Computed values

| formula | space group | case | theory | remark | result |
|---|---|---|---|---|---|
| amorphous SiO2 with 4.1 OH per nm² | - | band of the Si-O stretch of OH bonded to Si (mixed with the bend of OH bonded to Si; the highest in wavenumber of 3 such; one mode per cell) at the reacting site after the step O-SiHCl2* + H2O → O-SiHCl(OH)* + HCl (earlier: SiHCl3 binds at O-H and loses Cl as HCl), 1.5 nm² cell | r2SCAN+rVV10 | such values missed their lab check in r2SCAN+rVV10; one small patch, and a learned potential made the glass; the product may have lower forms | harmonic wavenumber 1024 1/cm |
| hydroxylated monoclinic HfO2(-111), with 2.3 terminal OH and 2.3 bridging OH per nm² | - | band of the symmetric Mo-F stretch of F bonded to Mo (one mode per cell) at the reacting site after the step O-MoF5* + H2O → O-MoF4(OH)* + HF (earlier: MoF6 binds at O-H and loses F as HF), 1.3 nm² cell | rev-vdW-DF2 | such values missed their lab check in r2SCAN+rVV10; other bonds also changed, which the equation doesn't show; the product may have lower forms | harmonic wavenumber 653 1/cm |
| Ru(0001) covered by a quarter monolayer of hcp-hollow O in a (2×2) structure | - | band of the rock of CH3 bonded to C (mixed with the C-C stretch of CH bonded to two C and Pt; the lower in wavenumber of 2 such; one mode per cell) at the reacting site after the step Pt(MeCp)Me3 → Pt(MeCp)Me2* + Me*, cell covering 1.0 square nanometres | rev-vdW-DF2 | such values missed their lab check in r2SCAN+rVV10; the product may have lower forms | harmonic wavenumber 955 1/cm |
| cubic InP | F4̄3m | Hᵢ–B_In, charge -1, C3v symmetry, local vibrational mode: the 4th highest of 7 found about its light atoms | r2SCAN meta-GGA | the defect has a further local mode, which wasn't calculated | harmonic wavenumber 415 1/cm; harmonic wavenumber with deuterium substituted for the hydrogen atom of the defect 405 1/cm; harmonic vibrational frequency with the defect's ¹¹B replaced by ¹⁰B 429 1/cm |
| Si(100)-(2×1), with one H on each dimer atom | - | gain peak (mostly the rock of CH3 bonded to O) in the infrared difference spectrum (after less before, reacting groups only, field normal to the surface, 20 cm-1 line width) of the step Si-H* + Hf(OMe)4 → Si-Hf(OMe)3* + MeOH, 1.2 nm² cell | r2SCAN+rVV10 | the product may have lower forms | harmonic wavenumber 1174 1/cm |
| (0001)-oriented β-Si₃N₄ with 6.0 OH and 6.0 NH surface species per nm² | - | band of the bend of OH bonded to Si (4 modes per cell) at the reacting site before the step O-H* + Hf(NMe2)4 → O-Hf(NMe2)3* + HNMe2, cell covering 1.5 square nanometres | r2SCAN+rVV10 | such values missed their lab check in r2SCAN+rVV10 | intensity-weighted band centre (harmonic) 980 1/cm; harmonic frequency of the deuterated isotopologue (D replacing H) 747 1/cm |
| cubic Y₂O₃ | Ia3̄ | Ge_Y–Al_Y, charge -1, C1 symmetry, further mode above the host's phonon bands: the only one, largest on an O with 3 Y as neighbours | r2SCAN meta-GGA | - | harmonic wavenumber 643 1/cm |
| 4H-SiC | P6₃mc | native carbon interstitial paired with silicon-site vanadium, 4H polytype, charge 0, Cs symmetry, local vibrational mode: the 2nd highest of 3, an asymmetric Si-C-V stretch | RPBE at r2SCAN's lattice | may lie within the host's longitudinal optical band | harmonic wavenumber 993 1/cm |
| bare Si₀.₂₅Ge₀.₇₅(001)-2×1 | - | band of the wag of SiH2 bonded to C and Si (mixed with the rock of CH3 bonded to Si; Si-C stretch of CH3 bonded to Si; one mode per cell) at the reacting site after the step SiH3CH3(g) → SiH2CH3* + H* (at the two atoms of one dimer (bare Si and bare Si)), cell covering 2.5 square nanometres | rev-vdW-DF2 | the product may have lower forms | harmonic wavenumber 649 1/cm |
| bixbyite In₂O₃ | Ia3̄ | Zn_In–N_O, charge +3, C1 symmetry, local vibrational mode: the highest of 3 | RPBE at r2SCAN's lattice | its lab check passed, but had no case like this | harmonic wavenumber 1071 1/cm |
| bare Ir(111) | - | band of the rock of CH3 bonded to Ga (the 3rd highest in wavenumber of 3 such; one mode per cell) at the reacting site after the step GaMe3 → GaMe2* + Me*, 1.0 nm² cell | r2SCAN+rVV10 | such values missed their lab check in r2SCAN+rVV10; the product may have lower forms | harmonic wavenumber 630 1/cm; harmonic frequency of the deuterated isotopologue (D replacing H) 461 1/cm |
| (110) face of zinc-blende ZnS covered with one H₂S per outermost zinc atom, with one in three molecules dissociated into SH and H | - | band of the free S-H stretch of weakly hydrogen-bonded SH2 bonded to Zn (one mode per cell) at the reacting site after the step S-H* + HfCl4 → S-HfCl3* + HCl, cell covering 1.2 square nanometres | r2SCAN+rVV10 | the product may have lower forms | harmonic wavenumber 2653 1/cm; harmonic frequency of the deuterated isotopologue (D replacing H) 1905 1/cm |
| wurtzite AlN | - | Hᵢ–Hf_Al, charge 0, Cs symmetry, local vibrational mode: the highest of 3, mainly a stretch of Hf-H | RPBE at r2SCAN's lattice | - | harmonic wavenumber 1831 1/cm |
| Si0.5Ge0.5(100), with OH on each dimer's Si and H on its Ge, on alternate sides of the row | - | band of the Si-O stretch of OH bonded to Si (mixed with the bend of OH bonded to Si; motion of the slab's own bonds; the lower in wavenumber of 2 such; 3 modes per cell) at the reacting site before the step O-H* + HfCl4 → O-HfCl3* + HCl, 1.2 nm² cell | DFT (PBEsol) | one random arrangement of the alloy | intensity-weighted band centre (harmonic) 782 1/cm |
| bare Mo(110) surface | - | band of the in-plane vibration of H bonded to three Mo (mixed with the up-and-down vibration of H bonded to three Mo; the higher in wavenumber of 2 such; one mode per cell) at the reacting site after the step SiHMe3 → SiMe3* + H*, cell covering 1.1 square nanometres | DFT (PBEsol) | such values missed their lab check in r2SCAN+rVV10; the product may have lower forms | harmonic wavenumber 837 1/cm |
| zinc-blende CdTe | F4̄3m | P_Te–As_Te, charge +1, Cs symmetry, local vibrational mode: the 4th highest of 4, mostly of atoms other than the defect's P | r2SCAN meta-GGA | - | harmonic wavenumber 189 1/cm |